DFT results

With HSE06, we obtain for ordered Ga0.5Al0.5As0.5Sb0.5 [No. 25] (lattice fixed to that of GaAlPSb) a calculated lowest direct band-gap energy E_dir of 1.168 eV.